First-principles data

compound	system	functional	shortest adsorbate–surface Ga–S distance [Å]	largest Δr(Ga–C) upon adsorption [Å]
GaMe3 adsorbed on bare zinc-blende ZnS(110)	coverage 0.82 per nm², intact	r2SCAN+rVV10	2.61	0.036